DFT results

| formula | symmetry | case | functional | remark | result |
|---|---|---|---|---|---|
| 2H-molybdenum ditelluride | - | V_Mo, optimal growth conditions for forming the defect | r²SCAN+rVV10 with HSE06 band edges | - | energy of formation for net charge -4 with the electron chemical potential at the VBM 7.45 eV |
| silver indium sulfide | R-3m | Ag_In, optimal growth conditions for forming the defect | r²SCAN with HSE06 band edges | further charges may be stable | energy of formation for net charge 0 with the electron chemical potential at the VBM 1.47 eV; energy of formation for net charge -1 with the electron chemical potential at the VBM 1.72 eV; energy of formation for net charge -2 with the electron chemical potential at the VBM 2.09 eV |
| magnesium tin nitride | Pna21 | Mg_Sn | r²SCAN with HSE06 band edges | - | ZPL position for electron capture by a center of charge -1 0.82 eV; lattice relaxation energy for electron capture by the -1 charge state 0.44 eV; ⟨ħω⟩ (e⁻ capture, initial q = -1) 55 meV; lower limit on the Huang–Rhys factor for electron capture by a center of charge -1 8.0; configuration-coordinate crossing-point barrier for electron capture by the -1 charge state 0.08 eV |
| Al0.867Ru0.133As | F-43m | random solid solution | HSE | - | calculated band gap 0.50 eV |